sample 14 of silicon contacted by amorphous Ti<sub>0.50</sub>Si<sub>0.50</sub> with the Si atom at site 2 of plane 2 (adjacent to 2 Ti and 3 Si) replaced by Se by r2SCAN -> volume change on adding the dopant 14.4 Å3, energy change remaining after removal of the dopant 0.65 eV, unrecovered volume change after removing the dopant (magnitude) 17 Å3
single molecule of F<sub>3</sub>Si-OCH<sub>3</sub> by CCSD(T) (PySCF, jul-cc-pV(D+d)Z) -> Si-O bond energy 5.015 eV, reaction energy with atomic fluorine -1.508 eV
Rh Σ11(113) grain boundary with H at interstitial site 1 and Si substituted at the tight site (2-fold supercell) by PET-MAD (a learned potential) -> E<sub>seg</sub> per defect -0.155 eV, E<sub>GB</sub> 0.225 J/m2, GB excess volume 0.727 Å
oxygen on a monolayer of Ru on Pd on Ru(0001) at +4% strain by the mean of r2SCAN and BEEF-vdW -> E<sub>ads</sub>(O) at 1/4 ML -3.49 eV, adsorption energy E<sub>ads</sub> of the O added between 1/4 and 1/2 ML -2.89 eV, adsorption energy of oxygen on increasing the coverage from 1/2 to 1 ML -2.21 eV, change in work function at a coverage of 1/4 monolayer 0.00 eV, O–surface stretching frequency at 1/4 ML 404 cm-1, swap energy of the two topmost layers of the oxygen-covered surface 0.011 eV/atom